Computed values

r²SCAN predicts that YMgAl4 (Immm) has a resistivity times mean free path along worst axis of 20.2 ×10⁻¹⁶ Ω m².
r²SCAN predicts that PtCd$_2$Ga (P6$_3$/mmc, #194) has a mean Bader charge (Pt) of -1.23 e, a mean Bader charge (Cd) of 0.38 e and a mean Bader charge (Ga) of 0.46 e.
r²SCAN predicts that Ni$_3$AsS (Pmc2$_1$, #26) (remark: elastically unstable) has a density of 6.83 g/cm³.
r2SCAN+U shifted to the HSE06 gap predicts that Cs2KWF6 (R-3m) has a theoretical onset above band gap of 2.18 eV, an onset of direct absorption at 10 per μm of 8.02 eV, a direct absorption at 589 nm of 0.00 per μm and an efficiency of an ideal solar cell 0.5 μm thick by direct absorption of 0.0 %.
r2SCAN+rVV10 predicts that In2GaI5 (Cm) has an electrons per atom (filled shells, I 5p) of 5.2 and a band centre from the valence band top (filled shells, I 5p) of -2.14 eV.
r²SCAN gives La2Au3Sb (Pmm2) an electrons per atom (filled shells, Sb 5s) of 1.6, a band centre from the Fermi level (filled shells, Sb 5s) of -9.76 eV, an electrons per atom (filled shells, Sb 5p) of 3.8 and a band centre from the Fermi level (filled shells, Sb 5p) of -2.98 eV.
r2SCAN+U predicts that Ca$_2$NiMnCm$_2$O$_8$ (Cm, #8) has an electron density of states mass of 8.6 m_e, an effective density of conduction states at 300 K of 6.4e+20 per cm³, a distance to the next conduction band of its spin of 0.46 eV, a hole mass of 0.95 m_e, a hole density of states mass of 1.7 m_e and an effective density of valence states at 300 K of 5.7e+19 per cm³.
r²SCAN gives Cs$_2$CdF$_5$ (P4/mmm, #123) a volume of 23.0 Å³ per atom.
r²SCAN predicts that Sr$_2$CaPd$_6$Pt$_3$ (R$\bar{3}$m, #166) has a mean Bader charge (Sr) of 1.35 e, a mean Bader charge (Ca) of 1.48 e, a mean Bader charge (Pd) of -0.37 e and a mean Bader charge (Pt) of -0.65 e.
r²SCAN predicts that V$_6$CrAl$_2$ (P$\bar{3}$m1, #164) has a mean Bader basin volume (V) of 13.1 Å³, a mean Bader basin volume (Cr) of 14.4 Å³ and a mean Bader basin volume (Al) of 14.8 Å³.
r²SCAN predicts that CsYBeF6 (P21/m) has an energy above hull of 0.0 meV/atom, a cohesive energy of 5.43 eV/atom and a density of 4.33 g/cm³.
HSE06 predicts that Y$_3$MnGaS$_7$ (P6$_3$, #173) has a theoretical least direct gap of 2.94 eV.
r²SCAN predicts that La$_2$ScHfPt$_2$ (Ibam, #72) has a plasma frequency of 3.56 eV, a rms Fermi velocity of 3.50 ×10⁵ m/s, a resistivity times mean free path of 14.8 ×10⁻¹⁶ Ω m², a lowest plasma frequency of 3.19 eV, a highest plasma frequency of 4.08 eV and a resistivity times mean free path along best axis of 11.9 ×10⁻¹⁶ Ω m².
r²SCAN predicts that La$_2$Sc$_2$In$_2$O (I4/mmm, #139) has a bulk modulus of 62 GPa.
r2SCAN+U predicts that Ba2WF8 (C2/m) has an effective density of valence states at 300 K of 9.4e+20 per cm³, a distance to the next valence band of its spin of 0.31 eV and a distance to the valence top of the other spin of 2.62 eV.
r²SCAN predicts that La$_2$Ni$_4$CuAs$_3$ (P$\bar{4}$m2, #115) has a formation energy of -0.81 eV per atom.
r²SCAN predicts that Sc$_2$Pt (P$\bar{6}$2m, #189) has a states at the Fermi level per eV per atom of its element (Sc 3d) of 1.09 and a states at the Fermi level per eV per atom of its element (Pt 5d) of 0.14.
r2SCAN+rVV10 shifted to the HSE06 gap predicts that C$_8$H$_{14}$MgN$_4$O$_8$ (P2$_1$/c, #14) has a refractive index at long wavelengths of 1.69, an electronic permittivity of 2.86, a refractive index at 589 nm of 1.73, a birefringence at long wavelengths of 0.400, a birefringence at 589 nm of 0.443 and a Abbe number of 28.
r2SCAN+U+rVV10 gives RbTiI$_3$ (C2/m, #12) a sizes of spin moments (with spin-orbit coupling, Ti) of 1.69 μB.
r2SCAN+rVV10 shifted to the HSE06 gap gives KCuAl$_2$Cl$_8$ (R$\bar{3}$, #148) a refractive index at 589 nm (across c) of 1.73 and a refractive index at 589 nm (along c) of 1.72.
r2SCAN shifted to the HSE06 gap predicts that MgAl4O7 (C2/c) has a refractive index at 589 nm (at 12° from a) of 1.61, a refractive index at 589 nm (along b) of 1.61 and a refractive index at 589 nm (at 28° from c) of 1.63. Measurements on MgAl4O7 (spinel, Fd-3m) find a refractive index of 1.724 (at 589 nm, synthetic, alumina-rich).
r2SCAN+rVV10 shifted to the HSE06 gap gives La6Ge3Se14 (P3) a refractive index at 589 nm (across c) of 3.18 and a refractive index at 589 nm (along c) of 3.24.
r²SCAN gives Mg$_3$Pd$_2$Zn$_4$ (C2/m, #12) a theoretical band gap of 0.00 eV.
r²SCAN gives FePtAl (Cmcm, #63) a magnetisation of 0.82 T and a spin polarisation at Fermi level of -40 %.
r²SCAN gives U3Pt4Ga2 (C2/m) an electrons per atom (filled shells, U 6d) of 2.8, a band centre from the Fermi level (filled shells, U 6d) of -3.14 eV, an electrons per atom (filled shells, U 5f) of 2.9, a band centre from the Fermi level (filled shells, U 5f) of -0.84 eV, an electrons per atom (filled shells, Pt 5d) of 8.8 and a band centre from the Fermi level (filled shells, Pt 5d) of -3.67 eV.
r²SCAN gives Sr$_3$Si$_4$P$_6$ (P2$_1$/m, #11) a gap slope with pressure of -32.8 meV/GPa, a theoretical gap slope with log volume of 1.88 eV, a theoretical least direct gap slope with log volume of 1.90 eV and a hydrostatic bulk modulus of 57.5 GPa.
r²SCAN gives Ca6Zn5In (Cmmm) a volume of 25.1 Å³ per atom.
r²SCAN predicts that La2Pd3Ga9 (C2/c) has a mean Bader basin volume (La) of 21.6 Å³, a mean Bader basin volume (Pd) of 19.9 Å³ and a mean Bader basin volume (Ga) of 16.8 Å³.
r²SCAN gives NbVFe$_4$ (F$\bar{4}$3m, #216) a volume of 13.0 Å³ per atom.
r²SCAN predicts that Ni$_2$PtCu (Cmmm, #65) has a site moments (Ni) of 0.66 μB and a site moments (Pt) of 0.24 μB.
r²SCAN gives MgPt$_2$ (C2/m, #12) a formation energy of -0.69 eV per atom.
r²SCAN predicts that NbMnIr$_6$ (P$\bar{6}$m2, #187) has an electrons per atom (filled shells, Nb 4d) of 4.2, a band centre from the Fermi level (filled shells, Nb 4d) of -3.49 eV, an electrons per atom (filled shells, Mn 3d) of 5.6, a band centre from the Fermi level (filled shells, Mn 3d) of -2.73 eV, an electrons per atom (filled shells, Ir 5d) of 7.9 and a band centre from the Fermi level (filled shells, Ir 5d) of -3.55 eV.